Calculated properties

rhombohedral CuTaF6 (R-3), free holes
functional: HSE06 + SOC
remark: The holes are so heavy that they may hop rather than move in bands, which the calculation assumes
maximum PF/τ at 300 K: 25 ×10¹⁰ W/(m K² s)
maximum PF/τ at 600 K: 20 ×10¹⁰ W/(m K² s)
maximum PF/τ at 900 K: 16 ×10¹⁰ W/(m K² s)

cubic ZnHfF6 (Fm-3m), conduction electrons
functional: HSE06 + SOC
(S²σ/τ)_max at T = 600 K subject to abs(S) ≥ 100 μV/K: 8.6 ×10¹⁰ W/(m K² s)
(S²σ/τ)_max at T = 900 K subject to abs(S) ≥ 100 μV/K: 18 ×10¹⁰ W/(m K² s)

monoclinic ordered Hg0.5Cd0.5O (C2/m), free holes
functional: r2SCAN + SOC
remark: The undoped crystal's own electrons and holes change the coefficient by 10 μV/K or more up to 10¹⁸ per cm³ at 900 K, and the second set's often at heavier doping and lower temperature too. Those values hang on the gap, and on giving electrons and holes the same relaxation time. r2SCAN usually makes a gap too narrow. HSE06 gives these bands a gap of 1.97 eV
maximum PF/τ at 300 K: 46 ×10¹⁰ W/(m K² s)
maximum PF/τ at 600 K: 92 ×10¹⁰ W/(m K² s)
maximum PF/τ at 900 K: 120 ×10¹⁰ W/(m K² s)

zinc-blende GaP (F-43m), electrons
functional: r2SCAN + SOC
(S²σ/τ)_max at T = 300 K subject to abs(S) ≥ 100 μV/K: 17 ×10¹⁰ W/(m K² s)

triclinic Ag2PdSnF8 (P-1), free holes
functional: HSE06 + SOC
remark: The holes are so heavy that they may hop rather than move in bands, which the calculation assumes
maximum PF/τ at 300 K: 16 ×10¹⁰ W/(m K² s)
maximum PF/τ at 600 K: 22 ×10¹⁰ W/(m K² s)
maximum PF/τ at 900 K: 21 ×10¹⁰ W/(m K² s)

tetragonal BeCdSn2P4 (I-4), conduction electrons
functional: HSE06 + SOC
maximum PF/τ at 300 K: 14 ×10¹⁰ W/(m K² s)
maximum PF/τ at 600 K: 46 ×10¹⁰ W/(m K² s)
maximum PF/τ at 900 K: 82 ×10¹⁰ W/(m K² s)

monoclinic vanadyl trifluoride (P21/c), free holes
functional: r2SCAN + SOC
remark: The holes are so heavy that they may hop rather than move in bands, which the calculation assumes
maximum PF/τ at 300 K: 6.4 ×10¹⁰ W/(m K² s)
maximum PF/τ at 600 K: 5.8 ×10¹⁰ W/(m K² s)
maximum PF/τ at 900 K: 5.4 ×10¹⁰ W/(m K² s)

orthorhombic ordered Cd0.25Zn0.75Se (Amm2), free holes
functional: HSE06 + SOC
maximum PF/τ at 300 K: 6.5 ×10¹⁰ W/(m K² s)
maximum PF/τ at 600 K: 21 ×10¹⁰ W/(m K² s)
maximum PF/τ at 900 K: 40 ×10¹⁰ W/(m K² s)